| formula | space group | case | functional | remark | formation energy [eV per atom] | measured |
|---|---|---|---|---|---|---|
| Sn14GeC | F-43m, no. 216 | - | PBE | - | 0.22 | - |
| Al2In2PAs3 | Amm2 | - | SevenNet-l3i5 (machine-learned potential) | - | -0.38 | - |
| Ge2C3 | R3m, no. 160 | 2D form, 1 layer | rev-vdW-DF2 | - | 0.81 | - |
| Co5Pd2 | R-3m, no. 166 | - | PBE | - | 0.09 | - |
| WTiO4 | Cm, no. 8 | - | r2SCAN | - | -2.57 | - |
| TiMo3CN3 | P3m1, no. 156 | - | revTPSS | doubtful: it includes the strain energy of another functional's geometry | -0.55 | - |
| calcite-type nitrate of soda | - | - | rSCAN | doubtful: it includes the strain energy of another functional's geometry | -1.00 | formation enthalpy -467.9 kJ/mol (298 K) |
| WMoSe2Te2 | Pmn21, no. 31 | - | PBE | doubtful: it includes the strain energy of another functional's geometry | -0.28 | - |
| ZrVTeS7 | P1, no. 1 | - | PBEsol | - | -0.68 | - |
| Fe2MoNi2 | C2/m, no. 12 | - | LDA | doubtful: it includes the strain energy of another functional's geometry | 0.10 | - |
| ScSbSe2Te | R3m | - | PET-OMAD-S+D3(BJ) (machine-learned potential) | - | -0.91 | - |
| Ga2AlP3 | Cc, no. 9 | - | PBEsol | - | -0.45 | - |
| Sn3Ag4In5 | Cm, no. 8 | - | PBE | doubtful: it includes the strain energy of another functional's geometry | -0.01 | - |
| W3TaMo2B2P2 | Pm | - | PBE | - | -0.29 | - |
| RhRu2 | P-3m1 | - | PBEsol | doubtful: it includes the strain energy of another functional's geometry | 0.06 | - |
| Sn2GeSe6 | P-31m | - | PBE+D3(BJ) | - | -0.29 | - |
| Cs2PbCdBr6 | P4/mmm, no. 123 | - | PBEsol | - | -1.38 | - |
| MnZnCl4 | C2/m, no. 12 | 2D form, 1 layer | rVV10 | - | -1.19 | - |
| W3MoTe8 | Pm, no. 6 | - | optB86b-vdW | doubtful: it includes the strain energy of another functional's geometry | -0.11 | - |
| CuAlSSe | Cc, no. 9 | - | PET-OMAD-S+D3(BJ) (machine-learned potential) | - | -0.70 | - |
| Si2AsP3O14 | P1, no. 1 | - | PBE | doubtful: it includes the strain energy of another functional's geometry | -1.92 | - |
| AuCuSnBi | P3m1, no. 156 | - | PET-MAD-S 1.6 (machine-learned potential) | - | -0.01 | - |
| Sb2BiBrI2 | P21, no. 4 | - | r2SCAN | doubtful: it relaxed to a cell whose proportions differ from the given one's by over 8% | -0.27 | - |
| caesium tetrachloromercurate | P21, no. 4 | - | vdW-DF-cx | doubtful: it includes the strain energy of another functional's geometry | -1.57 | - |